crystal  space group  system  theory  remark  result
N on Si's site with added H near the interface of pseudomorphic Si0.75Ge0.25 on Si(001)  -  0.3 Å into the Si0.75Ge0.25 from interface 1  HSE06  one site in one model; the passivant doesn't stay bonded at the defect; not checked against measurements  binding energy (positive if bound) relative to a free H atom (charge 0 before and after) 2.60 eV; binding energy (positive if bound) relative to a free H atom (Fermi level at the VBM of Si0.75Ge0.25) 2.57 eV; binding energy (positive if bound) relative to a free H atom (Fermi level at mid-gap of Si0.75Ge0.25) 2.60 eV; binding energy (positive if bound) relative to a free H atom (Fermi level at the CBM of Si0.75Ge0.25) 2.27 eV
AlN  -  C substitutional on N next to a S substitutional on N, global-minimum configuration found for each charge state  r2SCAN  the pair may not be bound; not checked against measurements  lowest principal value of the elastic dipole (positive if it expands the crystal) (charge +2, Fermi level at the valence band top) 5.7 eV; middle principal value of the elastic dipole (positive if it expands the crystal) (charge +2, Fermi level at the valence band top) 18.6 eV; highest principal value of the elastic dipole (positive if it expands the crystal) (charge +2, Fermi level at the valence band top) 31.2 eV
hydroxylated monoclinic ZrO2(-111), with 4.5 bridging OH per nm²  -  C atom (in C6H17HfN2O; bonded to 2 H, N and C; one of 2 alike) of the adsorbed product of the step O-Hf(NEtMe)3* + H2O → O-Hf(NEtMe)2(OH)* + HNEtMe (earlier: Hf(NEtMe)4 binds at O-H and loses NEtMe as HNEtMe), coverage 0.75 per nm²  r2SCAN ΔSCF on r2SCAN+rVV10 geometries  not checked against measurements; the product may have lower forms  core-level C 1s binding-energy shift (relative to C bonded to 2 H, N and C in gaseous Hf(NEtMe)4) -0.50 eV; initial-state part of the C 1s shift (relative to C bonded to 2 H, N and C in gaseous Hf(NEtMe)4) 0.24 eV; final-state (screening) part of the C 1s shift (relative to C bonded to 2 H, N and C in gaseous Hf(NEtMe)4) -0.74 eV
Ru  P6₃/mmc  W_Ru + H_i defect complex, 96-site cell, d_pair = 3.57 Å, 2 host neighbors in common, CN(H–Ru) = 6  r2SCAN  -  change in the relaxation volume on pairing -0.1 Å³; largest displacement of a host atom 0.04 Å; Bader charge of W 0.88 e; shortest W-Ru distance 2.65 Å; displacement of W off the lattice site 0.01 Å; Bader charge of H -0.20 e